Relaxed structures from a DFT study of these cases:
- MoO2Cl2 adsorbed on a full inhibitor layer of butanethiol (bound by BuSH → C4H9S* + ½ H2; 5.6 per nm²) on bare TiN(100)
- the reaction [C4H9S]* + MoO2Cl2 → Cl* + [C4H9S]MoO2Cl at a full inhibitor layer of butanethiol (bound by BuSH → C4H9S* + ½ H2; 5.6 per nm²) on bare TiN(100)
- MoO2Cl2 adsorbed on a full inhibitor layer of butanethiol (bound by BuSH → C4H9S* + ½ H2; 5.6 per nm²), less one molecule per cell, on bare TiN(100)
- the reaction [C4H9S]* + MoO2Cl2 → Cl* + [C4H9S]MoO2Cl at a full inhibitor layer of butanethiol (bound by BuSH → C4H9S* + ½ H2; 5.6 per nm²), less one molecule per cell, on bare TiN(100)

They can include metastable forms and reference structures, such as a clean host or a free molecule. Learned potentials proposed many of the starting structures, and made any amorphous part.

A slab (C40H90N80S10Ti80), relaxed in r2SCAN+rVV10 with the first 80 atoms held:
300
Lattice="13.3585 0 0 0 13.3585 0 0 0 27.5" pbc="T T F"
N 0 0 6
N 6.679 0 6
Ti 4.676 0.668 6
Ti 11.355 0.668 6
N 2.672 1.336 6
N 9.351 1.336 6
Ti 0.668 2.004 6
Ti 7.347 2.004 6
N 5.343 2.672 6
N 12.023 2.672 6
Ti 3.34 3.34 6
Ti 10.019 3.34 6
N 1.336 4.008 6
N 8.015 4.008 6
Ti 6.011 4.676 6
Ti 12.691 4.676 6
N 4.008 5.343 6
N 10.687 5.343 6
Ti 2.004 6.011 6
Ti 8.683 6.011 6
N 0 6.679 6
N 6.679 6.679 6
Ti 4.676 7.347 6
Ti 11.355 7.347 6
N 2.672 8.015 6
N 9.351 8.015 6
Ti 0.668 8.683 6
Ti 7.347 8.683 6
N 5.343 9.351 6
N 12.023 9.351 6
Ti 3.34 10.019 6
Ti 10.019 10.019 6
N 1.336 10.687 6
N 8.015 10.687 6
Ti 6.011 11.355 6
Ti 12.691 11.355 6
N 4.008 12.023 6
N 10.687 12.023 6
Ti 2.004 12.691 6
Ti 8.683 12.691 6
Ti 0 0 8.112
Ti 6.679 0 8.112
N 4.676 0.668 8.112
N 11.355 0.668 8.112
Ti 2.672 1.336 8.112
Ti 9.351 1.336 8.112
N 0.668 2.004 8.112
N 7.347 2.004 8.112
Ti 5.343 2.672 8.112
Ti 12.023 2.672 8.112
N 3.34 3.34 8.112
N 10.019 3.34 8.112
Ti 1.336 4.008 8.112
Ti 8.015 4.008 8.112
N 6.011 4.676 8.112
N 12.691 4.676 8.112
Ti 4.008 5.343 8.112
Ti 10.687 5.343 8.112
N 2.004 6.011 8.112
N 8.683 6.011 8.112
Ti 0 6.679 8.112
Ti 6.679 6.679 8.112
N 4.676 7.347 8.112
N 11.355 7.347 8.112
Ti 2.672 8.015 8.112
Ti 9.351 8.015 8.112
N 0.668 8.683 8.112
N 7.347 8.683 8.112
Ti 5.343 9.351 8.112
Ti 12.023 9.351 8.112
N 3.34 10.019 8.112
N 10.019 10.019 8.112
Ti 1.336 10.687 8.112
Ti 8.015 10.687 8.112
N 6.011 11.355 8.112
N 12.691 11.355 8.112
Ti 4.008 12.023 8.112
Ti 10.687 12.023 8.112
N 2.004 12.691 8.112
N 8.683 12.691 8.112
Ti 4.674 0.664 10.232
Ti 11.373 0.668 10.211
Ti 0.676 2.015 10.227
Ti 7.365 2.014 10.22
N 12.026 2.677 10.239
Ti 10.012 3.323 10.24
Ti 3.317 3.353 10.23
Ti 12.722 4.674 10.221
N 10.686 5.344 10.239
Ti 8.663 6.027 10.203
Ti 4.679 7.347 10.229
Ti 11.342 7.368 10.222
Ti 0.682 8.684 10.227
Ti 7.328 8.678 10.234
Ti 3.327 10.01 10.234
Ti 10.027 10.031 10.222
Ti 12.68 11.342 10.234
Ti 6.026 11.36 10.222
Ti 2.022 12.693 10.218
Ti 8.678 12.695 10.239
N 6.68 0.009 10.264
N 2.677 1.338 10.258
N 9.361 1.329 10.274
N 5.343 2.664 10.283
N 1.328 3.997 10.273
N 8.011 4.017 10.269
Ti 5.992 4.657 10.254
N 3.993 5.35 10.272
Ti 1.972 5.973 10.266
N 6.669 6.667 10.268
N 13.347 6.687 10.27
N 2.669 7.994 10.279
N 9.339 8.031 10.259
N 12.027 9.347 10.265
N 5.334 9.357 10.266
N 1.331 10.692 10.265
N 8.02 10.682 10.267
N 4.017 12.011 10.266
N 10.685 12.032 10.265
N 0.013 13.349 10.268
N 11.423 0.691 12.235
N 7.411 2.044 12.247
N 3.351 3.374 12.246
Ti 10.666 5.355 12.216
N 8.727 6.052 12.235
N 2.076 12.714 12.245
N 4.634 0.633 12.296
N 0.679 1.959 12.27
Ti 11.999 2.674 12.329
N 5.936 4.638 12.316
N 12.662 4.73 12.28
N 1.899 5.932 12.319
N 11.276 7.333 12.277
N 4.726 7.373 12.258
N 0.721 8.703 12.268
N 7.274 8.651 12.288
N 3.27 9.978 12.294
N 10.077 10.053 12.258
N 12.629 11.327 12.298
N 6.075 11.385 12.258
N 8.626 12.663 12.3
Ti 6.686 0.018 12.382
Ti 2.7 1.343 12.373
Ti 9.378 1.323 12.386
Ti 5.375 2.643 12.383
N 10.023 3.347 12.42
Ti 8.02 4.028 12.381
Ti 3.956 5.349 12.379
Ti 6.689 6.641 12.372
Ti 13.34 6.686 12.365
Ti 2.684 8.009 12.376
Ti 9.328 8.055 12.364
Ti 12.034 9.329 12.375
Ti 5.338 9.365 12.373
Ti 1.326 10.709 12.374
Ti 8.03 10.673 12.37
Ti 4.03 11.99 12.367
Ti 10.687 12.054 12.382
Ti 0.028 13.319 12.365
Ti 1.27 3.879 12.721
S 10.336 0.085 14.514
S 6.445 1.348 14.53
S 7.643 5.419 14.522
S 3.579 6.761 14.507
S 12.903 8.159 14.546
S 8.911 9.448 14.506
S 4.92 10.761 14.507
S 0.963 12.131 14.497
S 2.74 2.584 14.581
S 12.89 3.02 14.568
H 11.476 4.982 14.747
H 1.39 5.948 15.124
H 6.731 8.615 15.143
H 5.471 4.579 15.155
H 2.736 9.946 15.151
H 12.15 11.356 15.215
H 10.701 7.425 15.253
H 8.201 12.594 15.262
H 4.437 0.349 15.413
C 11.883 4.236 15.446
H 10.007 3.181 15.58
H 1.06 1.299 15.726
C 6.416 4.743 15.684
C 2.341 6.089 15.655
C 7.68 8.779 15.667
C 3.69 10.096 15.67
C 13.117 11.51 15.707
C 9.179 12.746 15.73
C 5.42 0.587 15.827
C 11.656 7.608 15.759
C 1.98 1.792 16.034
H 6.783 3.763 15.996
H 2.697 5.103 15.959
H 8.047 7.798 15.981
H 4.048 9.11 15.975
H 0.117 10.531 16.032
H 9.564 11.759 15.998
H 12.564 4.77 16.116
H 5.892 12.991 16.078
H 12.009 6.66 16.162
C 10.777 3.573 16.254
H 2.675 1.011 16.35
H 12.546 0.049 16.526
H 5.799 6.614 16.533
H 1.714 7.946 16.526
H 11.044 9.524 16.522
H 7.054 10.645 16.519
H 3.061 11.952 16.544
H 8.563 1.21 16.683
H 9.718 5.383 16.733
H 4.734 2.373 16.799
H 11.197 2.707 16.78
H 1.09 3.593 16.777
C 6.218 5.664 16.878
C 2.157 7.003 16.858
C 11.486 8.598 16.902
C 7.493 9.702 16.861
C 3.52 11.013 16.872
C 12.993 12.471 16.88
C 9.074 0.282 16.958
C 5.32 1.484 17.053
C 1.71 2.776 17.159
H 0.637 12.717 17.247
H 10.08 0.566 17.284
H 6.322 1.842 17.317
C 10.169 4.538 17.264
H 7.193 5.889 17.326
H 3.143 7.243 17.273
H 12.475 8.855 17.296
H 8.475 9.946 17.281
H 4.508 11.267 17.272
H 2.65 3.231 17.494
H 4.334 4.829 17.485
H 0.319 6.108 17.539
H 5.635 8.852 17.534
H 8.309 3.471 17.576
H 9.641 7.765 17.643
H 1.69 10.128 17.579
H 11.165 11.648 17.652
H 7.352 12.641 17.766
H 10.975 4.949 17.883
C 5.309 5.048 17.935
C 6.623 9.084 17.949
H 3.739 0.36 17.999
H 0.076 1.658 17.961
C 1.301 6.373 17.95
C 10.632 8.029 18.032
C 2.681 10.379 17.976
C 12.166 11.893 18.021
C 8.346 12.95 18.105
C 9.137 3.876 18.163
H 5.724 4.084 18.246
C 4.713 0.78 18.265
C 0.997 2.114 18.332
H 1.761 5.431 18.263
H 7.055 8.124 18.25
H 3.137 9.428 18.27
H 12.61 10.943 18.337
H 11.079 7.092 18.378
H 8.874 12.024 18.357
H 5.341 13.281 18.532
H 1.611 1.292 18.717
H 9.579 3.048 18.722
H 11.616 0.421 18.95
H 8.719 4.583 18.885
H 4.705 6.906 18.89
H 0.643 8.218 18.891
H 10.049 9.931 18.914
H 6.024 10.937 18.913
H 2.052 12.217 18.948
H 7.689 1.385 19.136
H 0.007 3.88 19.108
H 3.912 2.544 19.246
C 5.124 5.934 19.16
C 1.118 7.273 19.165
C 10.489 8.977 19.216
C 6.472 9.975 19.174
C 2.532 11.269 19.202
C 12.058 12.818 19.225
C 8.217 0.454 19.352
C 4.558 1.692 19.474
C 0.663 3.079 19.461
H 2.081 7.51 19.624
H 7.444 10.181 19.631
H 3.507 11.501 19.639
H 9.2 0.718 19.75
H 6.079 6.118 19.658
H 11.462 9.194 19.664
H 13.043 13.022 19.654
H 5.523 2.089 19.799
H 1.564 3.547 19.868
H 4.453 5.471 19.888
H 0.496 6.793 19.924
H 5.838 9.507 19.931
H 9.852 8.547 19.992
H 1.925 10.786 19.972
H 11.436 12.378 20.008
H 7.667 13.291 20.14
H 4.117 1.157 20.319
H 0.154 2.567 20.281

A slab (C36ClH81N80S9Ti80), relaxed in r2SCAN+rVV10 with the first 80 atoms held:
287
Lattice="13.3585 0 0 0 13.3585 0 0 0 32.5" pbc="T T F"
N 0 0 6
N 6.679 0 6
Ti 4.676 0.668 6
Ti 11.355 0.668 6
N 2.672 1.336 6
N 9.351 1.336 6
Ti 0.668 2.004 6
Ti 7.347 2.004 6
N 5.343 2.672 6
N 12.023 2.672 6
Ti 3.34 3.34 6
Ti 10.019 3.34 6
N 1.336 4.008 6
N 8.015 4.008 6
Ti 6.011 4.676 6
Ti 12.691 4.676 6
N 4.008 5.343 6
N 10.687 5.343 6
Ti 2.004 6.011 6
Ti 8.683 6.011 6
N 0 6.679 6
N 6.679 6.679 6
Ti 4.676 7.347 6
Ti 11.355 7.347 6
N 2.672 8.015 6
N 9.351 8.015 6
Ti 0.668 8.683 6
Ti 7.347 8.683 6
N 5.343 9.351 6
N 12.023 9.351 6
Ti 3.34 10.019 6
Ti 10.019 10.019 6
N 1.336 10.687 6
N 8.015 10.687 6
Ti 6.011 11.355 6
Ti 12.691 11.355 6
N 4.008 12.023 6
N 10.687 12.023 6
Ti 2.004 12.691 6
Ti 8.683 12.691 6
Ti 0 0 8.112
Ti 6.679 0 8.112
N 4.676 0.668 8.112
N 11.355 0.668 8.112
Ti 2.672 1.336 8.112
Ti 9.351 1.336 8.112
N 0.668 2.004 8.112
N 7.347 2.004 8.112
Ti 5.343 2.672 8.112
Ti 12.023 2.672 8.112
N 3.34 3.34 8.112
N 10.019 3.34 8.112
Ti 1.336 4.008 8.112
Ti 8.015 4.008 8.112
N 6.011 4.676 8.112
N 12.691 4.676 8.112
Ti 4.008 5.343 8.112
Ti 10.687 5.343 8.112
N 2.004 6.011 8.112
N 8.683 6.011 8.112
Ti 0 6.679 8.112
Ti 6.679 6.679 8.112
N 4.676 7.347 8.112
N 11.355 7.347 8.112
Ti 2.672 8.015 8.112
Ti 9.351 8.015 8.112
N 0.668 8.683 8.112
N 7.347 8.683 8.112
Ti 5.343 9.351 8.112
Ti 12.023 9.351 8.112
N 3.34 10.019 8.112
N 10.019 10.019 8.112
Ti 1.336 10.687 8.112
Ti 8.015 10.687 8.112
N 6.011 11.355 8.112
N 12.691 11.355 8.112
Ti 4.008 12.023 8.112
Ti 10.687 12.023 8.112
N 2.004 12.691 8.112
N 8.683 12.691 8.112
Ti 4.67 0.671 10.224
Ti 11.356 0.675 10.214
N 2.669 1.339 10.248
Ti 0.662 2.009 10.224
Ti 7.361 2.003 10.227
N 12.023 2.677 10.248
Ti 3.348 3.342 10.239
Ti 10.025 3.323 10.248
Ti 6.01 4.663 10.239
Ti 12.69 4.68 10.231
N 10.685 5.339 10.247
Ti 2.002 6.006 10.232
Ti 8.686 6.019 10.238
N 6.678 6.672 10.248
Ti 4.68 7.347 10.235
Ti 11.36 7.346 10.232
Ti 0.669 8.678 10.229
Ti 7.342 8.678 10.227
N 12.023 9.349 10.247
Ti 3.329 10.014 10.228
Ti 10.017 10.009 10.231
N 8.013 10.684 10.248
Ti 6.01 11.348 10.229
Ti 12.704 11.345 10.225
N 4.007 12.018 10.246
Ti 2.011 12.697 10.228
Ti 8.676 12.694 10.224
N 0.002 13.357 10.243
N 9.354 1.328 10.272
N 5.348 2.665 10.267
N 1.339 4.005 10.252
N 8.023 4.007 10.273
N 4.01 5.342 10.257
N 0 6.677 10.251
N 2.673 8.009 10.25
N 9.351 8.013 10.256
N 5.339 9.35 10.255
N 1.335 10.687 10.252
N 10.687 12.019 10.261
N 6.674 13.357 10.251
Ti 0.006 0 12.24
N 11.389 0.68 12.236
Ti 10.686 5.346 12.242
Ti 6.681 6.674 12.248
Ti 12.027 9.344 12.247
Ti 4.003 12.014 12.25
N 4.644 0.642 12.262
Ti 9.368 1.284 12.332
N 0.656 1.999 12.292
N 7.381 2.006 12.268
Ti 5.352 2.646 12.304
N 3.359 3.352 12.334
Ti 1.335 4.006 12.262
N 6.015 4.663 12.295
N 12.69 4.688 12.304
N 2.001 6.001 12.296
N 8.688 6.018 12.344
N 11.361 7.338 12.329
N 4.692 7.365 12.323
Ti 2.671 8.006 12.256
N 0.67 8.683 12.296
N 7.335 8.671 12.29
N 3.327 10.008 12.307
N 10.033 10.038 12.349
Ti 8.008 10.684 12.252
N 6.023 11.376 12.32
N 12.682 11.354 12.341
N 2.012 12.707 12.323
N 8.629 12.665 12.262
N 10.036 3.329 12.369
Ti 10.698 12.027 12.407
Ti 6.663 0.002 12.461
Ti 2.663 1.328 12.497
Ti 12.03 2.671 12.515
Ti 8.02 3.995 12.493
Ti 4.003 5.331 12.522
Ti 13.356 6.673 12.514
Ti 9.347 8.031 12.498
Ti 5.33 9.348 12.51
Ti 1.325 10.68 12.497
S 10.379 13.001 14.602
S 6.55 0.869 14.674
S 2.764 1.814 14.775
S 12.385 2.575 14.829
Cl 7.842 3.986 14.769
S 4.152 5.811 14.804
S 0.269 6.778 14.827
S 9.296 8.381 14.825
S 5.454 9.874 14.803
S 1.428 10.79 14.82
H 8.295 11.81 14.839
H 7.186 7.21 14.893
H 12.376 10.525 14.964
H 11.284 6.251 15.174
H 10.072 2.264 15.419
H 3.372 8.825 15.429
H 9.67 10.872 15.431
C 9.222 11.867 15.429
H 4.542 13.113 15.405
H 0.826 0.58 15.526
H 10.542 3.956 15.541
H 2.174 4.636 15.532
C 8.071 7.242 15.546
H 8.502 6.242 15.555
C 13.216 10.386 15.658
C 10.856 2.935 15.767
C 12.185 6.219 15.798
H 13.272 9.328 15.918
C 5.523 13.295 15.856
C 1.794 0.827 15.966
C 3.105 4.934 16.018
C 4.303 9.046 15.956
H 5.988 12.323 16.029
H 12.383 5.183 16.081
H 2.321 13.247 16.156
H 3.63 4.024 16.316
H 4.745 8.095 16.26
H 12.698 12.254 16.58
H 11.625 8.081 16.684
H 2.391 6.775 16.844
H 3.7 10.927 16.787
C 8.904 12.313 16.846
H 8.297 13.221 16.804
H 4.923 1.7 16.923
C 7.639 7.659 16.941
H 7.036 8.57 16.874
C 13.038 11.261 16.891
H 8.353 2.156 17.039
H 1.079 2.573 16.965
H 6.046 6.213 16.979
C 12.004 7.111 17.016
C 5.4 0.737 17.145
C 4.037 9.95 17.148
H 7.264 10.948 17.125
C 1.617 1.656 17.229
C 2.824 5.838 17.206
C 11.095 2.777 17.262
H 11.101 10.478 17.427
H 0.654 11.398 17.372
H 9.835 12.585 17.354
H 6.403 0.972 17.515
H 11.324 1.727 17.482
H 11.986 3.352 17.539
H 12.981 7.288 17.482
H 8.52 7.916 17.539
H 2.056 9.219 17.527
H 2.601 1.967 17.597
H 10.097 6.294 17.553
C 6.856 6.55 17.636
C 8.187 11.231 17.643
H 0.922 4.971 17.696
H 3.765 6.093 17.707
H 4.974 10.121 17.694
H 8.804 10.325 17.656
H 9.593 4.231 17.751
H 7.508 5.679 17.772
H 13.249 0.608 17.947
C 12.072 10.66 17.904
H 3.608 13.158 17.887
C 11.051 6.518 18.042
C 8.704 2.309 18.062
C 9.902 3.243 18.101
C 2.987 9.372 18.089
C 4.624 0.007 18.235
C 1.868 5.194 18.205
H 12.449 9.679 18.207
C 0.863 0.926 18.331
H 11.448 5.56 18.393
H 3.303 8.382 18.43
H 5.083 12.389 18.417
H 8.952 1.334 18.488
H 2.271 4.229 18.53
H 1.398 0.008 18.6
H 7.869 2.722 18.633
H 5.611 7.842 18.853
H 10.382 8.393 18.911
H 11.493 12.515 18.884
C 6.298 7 18.979
H 2.396 11.26 18.982
H 10.231 3.373 19.138
H 1.194 7.043 19.123
C 11.897 11.532 19.139
C 7.882 11.668 19.069
H 7.275 12.576 19.081
C 10.813 7.44 19.23
H 0.116 2.699 19.331
C 2.728 10.267 19.294
H 4.14 1.791 19.373
C 1.609 6.075 19.419
C 4.574 0.8 19.533
H 5.752 6.197 19.479
C 0.667 1.786 19.572
H 7.099 7.327 19.647
H 7.339 10.895 19.619
H 12.857 11.694 19.637
H 8.803 11.883 19.617
H 11.75 7.661 19.748
H 5.579 0.946 19.94
H 1.961 9.846 19.948
H 3.638 10.399 19.886
H 11.22 11.069 19.86
H 1.628 2.084 20.001
H 2.535 6.272 19.965
H 10.13 6.988 19.953
H 0.906 5.607 20.112
H 3.976 0.291 20.292
H 0.109 1.252 20.344

A slab (C36Cl2H81MoN80O2S9Ti80), relaxed in r2SCAN+rVV10 with the first 80 atoms held:
291
Lattice="13.3585 0 0 0 13.3585 0 0 0 30" pbc="T T F"
N 0 0 6
N 6.679 0 6
Ti 4.676 0.668 6
Ti 11.355 0.668 6
N 2.672 1.336 6
N 9.351 1.336 6
Ti 0.668 2.004 6
Ti 7.347 2.004 6
N 5.343 2.672 6
N 12.023 2.672 6
Ti 3.34 3.34 6
Ti 10.019 3.34 6
N 1.336 4.008 6
N 8.015 4.008 6
Ti 6.011 4.676 6
Ti 12.691 4.676 6
N 4.008 5.343 6
N 10.687 5.343 6
Ti 2.004 6.011 6
Ti 8.683 6.011 6
N 0 6.679 6
N 6.679 6.679 6
Ti 4.676 7.347 6
Ti 11.355 7.347 6
N 2.672 8.015 6
N 9.351 8.015 6
Ti 0.668 8.683 6
Ti 7.347 8.683 6
N 5.343 9.351 6
N 12.023 9.351 6
Ti 3.34 10.019 6
Ti 10.019 10.019 6
N 1.336 10.687 6
N 8.015 10.687 6
Ti 6.011 11.355 6
Ti 12.691 11.355 6
N 4.008 12.023 6
N 10.687 12.023 6
Ti 2.004 12.691 6
Ti 8.683 12.691 6
Ti 0 0 8.112
Ti 6.679 0 8.112
N 4.676 0.668 8.112
N 11.355 0.668 8.112
Ti 2.672 1.336 8.112
Ti 9.351 1.336 8.112
N 0.668 2.004 8.112
N 7.347 2.004 8.112
Ti 5.343 2.672 8.112
Ti 12.023 2.672 8.112
N 3.34 3.34 8.112
N 10.019 3.34 8.112
Ti 1.336 4.008 8.112
Ti 8.015 4.008 8.112
N 6.011 4.676 8.112
N 12.691 4.676 8.112
Ti 4.008 5.343 8.112
Ti 10.687 5.343 8.112
N 2.004 6.011 8.112
N 8.683 6.011 8.112
Ti 0 6.679 8.112
Ti 6.679 6.679 8.112
N 4.676 7.347 8.112
N 11.355 7.347 8.112
Ti 2.672 8.015 8.112
Ti 9.351 8.015 8.112
N 0.668 8.683 8.112
N 7.347 8.683 8.112
Ti 5.343 9.351 8.112
Ti 12.023 9.351 8.112
N 3.34 10.019 8.112
N 10.019 10.019 8.112
Ti 1.336 10.687 8.112
Ti 8.015 10.687 8.112
N 6.011 11.355 8.112
N 12.691 11.355 8.112
Ti 4.008 12.023 8.112
Ti 10.687 12.023 8.112
N 2.004 12.691 8.112
N 8.683 12.691 8.112
Ti 4.695 0.655 10.213
Ti 11.374 0.672 10.217
N 2.678 1.337 10.234
Ti 0.653 1.997 10.209
Ti 7.363 2.022 10.241
Ti 10.022 3.321 10.246
Ti 5.997 4.66 10.245
Ti 12.7 4.686 10.221
N 10.681 5.347 10.24
Ti 1.981 6.004 10.241
Ti 8.664 6.025 10.21
Ti 4.682 7.335 10.239
Ti 11.337 7.373 10.221
Ti 0.678 8.689 10.223
Ti 7.329 8.679 10.236
Ti 3.332 10 10.232
Ti 10.024 10.034 10.22
Ti 12.676 11.344 10.231
Ti 6.028 11.357 10.222
Ti 2.019 12.666 10.202
Ti 8.674 12.699 10.245
N 6.685 0.013 10.268
N 9.362 1.331 10.279
N 5.342 2.665 10.274
N 12.026 2.681 10.261
Ti 3.339 3.361 10.255
N 1.329 4.001 10.275
N 8.016 4.016 10.277
N 3.993 5.346 10.282
N 6.672 6.668 10.274
N 13.343 6.693 10.266
N 2.673 7.998 10.273
N 9.337 8.033 10.262
N 5.335 9.353 10.269
N 12.025 9.35 10.264
N 1.331 10.686 10.263
N 8.02 10.683 10.269
N 4.019 12.004 10.257
N 10.683 12.037 10.268
N 0.012 13.341 10.261
N 4.622 0.619 12.247
N 11.447 0.695 12.245
Ti 2.692 1.335 12.213
N 0.713 1.935 12.241
Ti 10.679 5.349 12.221
N 8.726 6.057 12.237
N 2.08 12.698 12.219
N 7.423 2.039 12.295
N 5.939 4.639 12.31
N 12.65 4.746 12.284
N 1.905 5.979 12.296
N 11.275 7.342 12.28
N 4.727 7.372 12.272
N 0.719 8.71 12.261
N 7.275 8.651 12.295
N 3.272 9.979 12.291
N 10.076 10.058 12.253
N 12.629 11.329 12.296
N 6.073 11.387 12.252
N 8.618 12.666 12.297
Ti 6.668 0.038 12.373
Ti 9.389 1.335 12.389
Ti 5.348 2.662 12.39
Ti 12.062 2.666 12.375
N 3.326 3.328 12.44
N 10.037 3.347 12.419
Ti 1.272 4.001 12.369
Ti 8.024 4.025 12.394
Ti 3.973 5.332 12.4
Ti 6.692 6.646 12.382
Ti 13.324 6.724 12.368
Ti 2.684 7.982 12.373
Ti 9.327 8.06 12.368
Ti 12.03 9.339 12.377
Ti 5.337 9.366 12.38
Ti 1.332 10.706 12.372
Ti 8.025 10.682 12.377
Ti 4.031 11.981 12.358
Ti 10.684 12.054 12.378
Ti 0.035 13.318 12.368
S 10.289 0.121 14.487
S 6.07 1.451 14.525
S 13.319 3.014 14.52
S 7.672 5.415 14.536
S 3.583 6.697 14.523
S 12.917 8.172 14.541
S 8.917 9.495 14.509
S 4.926 10.784 14.503
S 0.98 12.166 14.481
H 3.932 0.363 14.729
H 12.044 5.007 14.914
H 1.375 5.925 15.119
H 2.752 9.943 15.14
H 10.406 3.212 15.22
H 5.527 4.567 15.224
H 10.71 7.443 15.236
H 6.736 8.698 15.185
H 12.154 11.459 15.226
H 8.079 12.749 15.167
C 4.598 0.887 15.429
H 3.618 2.809 15.405
C 12.313 4.14 15.531
C 6.481 4.732 15.735
C 2.327 6.019 15.655
C 11.666 7.608 15.745
C 7.691 8.859 15.696
C 3.703 10.097 15.662
C 13.122 11.618 15.714
C 9.034 12.923 15.676
H 2.652 5.015 15.941
H 1.901 1.132 16.004
H 6.859 3.753 16.042
H 8.052 7.88 16.024
H 4.073 9.111 15.956
C 3.857 2.017 16.128
C 11.07 3.433 16.062
H 12.009 6.649 16.133
H 0.104 10.65 16.087
H 9.371 11.962 16.072
H 4.929 0.141 16.156
H 12.947 4.5 16.346
H 12.667 0.236 16.421
H 8.475 1.522 16.353
H 11.37 2.462 16.47
H 1.836 7.902 16.546
H 11.091 9.53 16.528
H 7.108 10.756 16.52
H 5.921 6.617 16.6
H 3.045 11.931 16.566
C 8.897 0.603 16.777
C 2.571 1.515 16.779
H 10.101 5.232 16.768
C 13.011 12.64 16.836
H 4.511 2.465 16.883
H 1.57 3.42 16.924
C 6.298 5.645 16.936
C 2.18 6.917 16.877
C 11.509 8.588 16.898
C 7.529 9.809 16.874
C 3.519 10.995 16.877
H 9.896 0.86 17.148
C 10.311 4.219 17.13
H 9.333 3.745 17.27
H 3.168 7.062 17.329
H 12.5 8.819 17.306
H 8.517 10.039 17.289
H 4.498 11.261 17.29
H 0.648 12.823 17.255
H 2.811 0.669 17.43
H 7.273 5.827 17.406
H 4.36 4.901 17.495
H 0.229 6.252 17.479
H 1.694 10.074 17.542
H 11.079 11.996 17.534
C 1.856 2.593 17.576
H 9.634 7.802 17.613
H 5.657 9.003 17.567
H 7.042 13.233 17.608
C 1.222 6.364 17.926
C 12.076 12.185 17.95
C 8.049 0.136 17.951
H 0.944 2.209 18.043
C 5.34 5.051 17.964
C 10.631 8.024 18.011
C 6.648 9.233 17.978
C 2.679 10.32 17.956
H 1.543 5.359 18.222
H 3.14 9.362 18.223
H 5.688 4.057 18.263
H 11.046 7.065 18.341
H 7.064 8.276 18.311
H 12.427 11.226 18.347
H 2.493 2.996 18.37
H 12.009 4.754 18.399
H 8.484 12.577 18.366
C 11.034 4.265 18.471
H 11.653 0.817 18.697
H 7.413 2.079 18.68
O 4.773 0.411 18.875
H 11.205 3.254 18.85
H 4.831 6.921 18.948
H 0.768 8.251 18.902
H 10.125 9.938 18.908
H 6.098 11.141 18.867
C 7.969 1.206 19.031
H 2.081 12.144 18.97
C 11.986 13.205 19.076
H 10.45 4.804 19.22
C 5.19 5.92 19.205
C 1.121 7.25 19.161
C 10.519 8.962 19.205
C 6.51 10.174 19.168
C 2.514 11.17 19.207
H 8.969 1.541 19.322
H 12.963 13.356 19.545
H 2.094 7.36 19.645
H 7.483 10.365 19.629
H 6.149 6.037 19.716
H 11.498 9.131 19.661
H 3.481 11.345 19.686
H 7.478 0.836 19.934
H 4.49 5.477 19.915
H 0.429 6.83 19.894
H 5.856 9.754 19.935
H 1.864 10.684 19.938
H 11.285 12.89 19.852
H 9.859 8.555 19.973
Mo 4.494 1.056 20.414
O 5.105 2.626 20.48
Cl 2.273 1.115 20.858
Cl 5.466 13.097 21.977
